{"compound": "reaction Mo(acac)3* → Mo(acac)2* + acac* on Mo(110) precovered with 1.1 acac per nm²", "system": "1.75 nm² cell, acac: acetylacetonate", "method": "harmonic transition-state theory on RPBE//rev-vdW-DF2", "remark": "the barrier may be far too high, as the path may not begin at the reactant's lowest pose; the layer rearranges into a higher form than its reference, and a lower one may exist; close to its periodic image, so may depend on the cell's size; the search may have missed a lower arrangement of the layer; no saddle, and the path may rise further; may be too fast, as any rise to the separated fragments isn't counted", "log10 of the probability of reaction per impinging gas molecule at 300 °C, provided the layer does not block it": -11.0}
{"compound": "reaction chd* → cyclo[CH2CHCHCHCHCH]* + H* on Ru(0001) precovered with 1.3 dmbd per nm²", "system": "1.59 nm² cell, chd: 1,3-cyclohexadiene, dmbd: 2,3-dimethylbutadiene", "method": "harmonic transition-state theory on r2SCAN+rVV10//rev-vdW-DF2", "remark": "the same calculation in rev-vdW-DF2 missed its lab check on clean surfaces' barriers; any barrier to entering the layer is left out; may be too fast, as any rise to the separated fragments isn't counted", "log10 of the probability of reaction per impinging gas molecule at 300 °C, provided the layer does not block it": 0.0}